Computed values

CoPt2Ni2Si4 (cobalt platinum nickel silicide) (P3m1, trigonal), (11-20) surface, film thickness 3.9 Å by hybrid DFT (HSE06) → electronic DOS in a window of about ±0.2 eV centered on the Fermi energy 0.457 states/eV per atom